Calculated properties

hybrid DFT (HSE06) gives a neutral Rh-on-V antisite in Hf2V3Rh (R-3m) (24-atom cell) a density of states within about 0.4 eV of the Fermi level of 0.578 states/eV per atom.
DFT (r2SCAN) predicts that SrMgAg (No. 62) has an energy of formation of -0.24 eV/atom.